According to HSE06, tetragonal Gd2Cu2In (P4/mbm, tetragonal) has an energy of formation of -0.38 eV per atom.
At the PET-OMat-S (machine-learned potential) level, LaMnSiN (P4/nmm) shows an energy of formation of -0.98 eV per atom.
According to vdW-DF2, tetragonal Pb3Cd3S2Te4 (P4mm, tetragonal) (remark: doubtful: it includes the strain energy of another functional's geometry) has an energy of formation of -0.35 eV per atom.
According to RPA@r2SCAN, monoclinic SnH2F2 (C2/c, monoclinic) has an energy of formation of -1.17 eV per atom.
According to PBEsol, Tl2NaSmCl6 (Fm-3m) has an energy of formation of -1.55 eV per atom.
At the PET-MAD-S 1.6 (machine-learned potential) level, cubic TiNbZn4 (F-43m, cubic) shows an energy of formation of -0.23 eV per atom.
According to rVV10, tetragonal Cu2RhCo4Ni (P4/mmm, tetragonal) has an energy of formation of 0.12 eV per atom.
At the PBEsol level, orthorhombic MnFeCoNi (Pmmm, orthorhombic) shows an energy of formation of 0.02 eV per atom.
According to WC, trigonal W3VMn8 (P3m1, trigonal) (remark: doubtful: it includes the strain energy of another functional's geometry) has an energy of formation of -0.14 eV per atom.
According to MACE-MPA-0 (machine-learned potential), LaYP2 (R-3m) has an energy of formation of -1.61 eV per atom.
At the MACE-MPA-0 (machine-learned potential) level, tetragonal CdYPd5AsP (P4mm, tetragonal) shows an energy of formation of -0.70 eV per atom.
According to mBEEF, Ca2LiZn3Al4 (P-4m2) has an energy of formation of -0.23 eV per atom.
According to r2SCAN, rhombohedral MnNbO3 (R-3c, rhombohedral) has an energy of formation of -2.42 eV per atom.
According to AM05, orthorhombic Ni2Au2In3Sn (Pmm2, orthorhombic) (remark: doubtful: it includes the strain energy of another functional's geometry) has an energy of formation of -0.11 eV per atom.
According to PBEsol, tetragonal NiLi8 (I4/mmm, tetragonal) has an energy of formation of 0.07 eV per atom.
At the HSE06 level, orthorhombic Fe3Ir2PdNi6 (Pmm2, orthorhombic) (remark: doubtful) shows an energy of formation of -0.24 eV per atom.
According to SOGGA, monoclinic AgCu2Ga5 (Cm, monoclinic) (remark: doubtful: it includes the strain energy of another functional's geometry) has an energy of formation of -0.04 eV per atom.
According to HSE06, monoclinic Al2Ga2S5Se (C2, monoclinic) has an energy of formation of -0.82 eV per atom.
According to r2SCAN, TlCoCrO6 (P312) has an energy of formation of -1.24 eV per atom.
According to rev-vdW-DF2, monoclinic Cu2VSeO3 (Cm, monoclinic) has an energy of formation of -1.22 eV per atom.
At the PET-OMat-S (machine-learned potential) level, orthorhombic ZrAgSb (Pnma, orthorhombic) shows an energy of formation of -0.31 eV per atom.
At the HSE06 level, cubic ScPd2Sb (Fm-3m, cubic) shows an energy of formation of -1.07 eV per atom.
According to PBEsol, Ta4V2FeRu (P4/mmm) has an energy of formation of -0.21 eV per atom.
According to PBEsol, orthorhombic Lu9ZnGa2 (Cmmm, orthorhombic) has an energy of formation of -0.24 eV per atom.